## aqueous cleavage of the Ti-N bond of Ti(OH)3-NHTi(OH)3 (a cluster model of the oxidised surface of a nitride of Ti) by water (helped by NH3), 1 M etchant, +3 explicit H2O, hydrolytic cleavage
LC-ωPBE-D3(BJ)/SMD//B3LYP-D4 results
remark: this method missed its lab check; includes the metal's uptake of water; the metal may hold too few waters; forms with a further bridge, which can be much lower, were left out
free energy barrier to Ti–N bond breaking measured from the isolated reactants at 25 °C: -16.0 kJ/mol

## H2O2/NH3 oxidation of the Ge-Ge bond in Ge(GeH3)3-GeH3, a cluster model of germanium, in water, 3 extra waters included explicitly, relative to the preassociated etchant at 1 M, single-step oxidation path
ωB97M-V/SMD//B3LYP-D4 results
remark: this method missed its lab check; probably too high, as this functional overestimates saddles with a long O-O bond
GTS − G_reactants (separated reactants) for making 2 Ge-O bonds, breaking Ge-Ge and O-O and transferring H, at 25 °C: 140.1 kJ/mol

## aqueous oxidation of the Ge-Ge bond of GeH3-GeH3 (a cluster model of germanium) by H2SO5, 3 extra waters included explicitly, relative to the preassociated etchant at 1 M, single-step oxidation path
ωB97M-V/SMD//B3LYP-D4 results
remark: this method missed its lab check; probably too high, as this functional overestimates saddles with a long O-O bond
free-energy barrier relative to infinitely separated reactants, 2 Ge-O bonds form, Ge-Ge breaks, O-O breaks, 2 H transfers, 25 °C: 153.4 kJ/mol

## water-phase oxidation of Ge-H in the SiGe model cluster GeH2(SiH3)-H by H2O2 with the F⁻ anion, 3 extra waters included explicitly, relative to the preassociated etchant at 1 M, single-step oxidation path
ωB97M-V/SMD//B3LYP-D4 results
remark: this method missed its lab check; probably too high, as this functional overestimates saddles with a long O-O bond
ΔGTS relative to separated reactants, Ge-O formation, H-O formation, Ge-H scission, O-O scission and H transfer, 25 °C: 164.9 kJ/mol